{"formula": "In2GaSb3", "sg": "Imm2", "xc": "PET-OMAD-S (machine-learned potential)", "B0 [GPa]": 45}
{"formula": "trigonal BaSrAg2Ga2", "sg": "P-3m1", "xc": "DFT-PBEsol", "remark": "doubtful", "intraband plasma energy for polarisation parallel to the c axis [eV]": 3.159}
{"formula": "monoclinic Ru5Ge", "sg": "P2/m", "case": "+2% uniaxial strain along [010]", "xc": "PBEsol+DMFT", "theoretical band gap [eV]": 0.00}
{"formula": "Al2SSe2", "sg": "Cc", "case": "on the lattice of Ga2SSe2", "xc": "DFT (r2SCAN)", "mean Al-site bond distance (CN = 4) [Å]": 2.372}
{"formula": "orthorhombic LaSe2", "sg": "Immm", "case": "+2.25% biaxial strain in the (010) plane", "xc": "vdW-DF3-opt2", "total energy per atom referenced to zero strain [meV per atom]": 7.185, "mean in-plane stress σ∥ (positive = tensile) [GPa]": 1.760}
{"formula": "rhombohedral La2Rh3Ni", "sg": "R-3m", "xc": "MACE-MPA-0 (machine-learned potential)", "lowest Γ-point phonon frequency excluding acoustic modes (imaginary reported as negative) [1/cm]": 72.86}
{"formula": "rhombohedral CdZn3S3Se", "sg": "R3m", "case": "+4.5% shear strain between [0001] and [11-20]", "xc": "DFT-PBEsol", "lowest Γ-point phonon frequency excluding acoustic modes (imaginary reported as negative) [1/cm]": 40.40}
{"formula": "orthorhombic Rb3ClIBr", "sg": "Imm2", "xc": "hybrid DFT (HSE06)", "remark": "doubtful: it includes the strain energy of another functional's geometry", "mixing energy relative to Rb3ClBr2 and Rb3ClI2 in the Immm structure [meV per atom]": 4.959}
{"formula": "tetragonal WCo2Cu", "sg": "I4/mmm", "xc": "hybrid DFT (HSE06)", "theoretical band gap [eV]": 0.00}
{"formula": "trigonal Sn2In2STe4", "sg": "P-3m1", "xc": "r2SCAN+rVV10", "remark": "without LO-TO splitting", "highest-frequency Γ mode without LO–TO splitting [1/cm]": 189}
{"formula": "Pd2AuAgSn", "sg": "P3m1", "case": "on the lattice of Pd2AuInSn", "xc": "DFT-PBEsol", "ρ0λ along c [10⁻¹⁶ Ω m²]": 14.10}
{"formula": "trigonal InGa5As3Sb3", "sg": "P3m1", "case": "+2.4% biaxial strain in the (0001) plane", "xc": "DFT-PBEsol", "remark": "without LO-TO splitting", "highest-frequency Γ mode without LO–TO splitting [1/cm]": 247}
{"formula": "cubic Nb3WO8", "sg": "Pm-3m", "case": "+1.6% uniaxial strain along [111]", "xc": "DFT-PBEsol", "volume [Å³/atom]": 10.0}
{"formula": "tetragonal Ta2W", "sg": "P4/nmm", "xc": "DFT-PBEsol", "volume [Å³/atom]": 16.9}
{"formula": "tetragonal TiTa2N", "sg": "P4/nmm", "xc": "PET-OMAD-S (machine-learned potential)", "enthalpy of formation [eV atom⁻¹]": -0.91}
{"formula": "Mg2Hg3Se3Te2", "sg": "R3m", "xc": "PET-OMAD-S+D3(BJ) (machine-learned potential)", "volume [Å³/atom]": 29.1}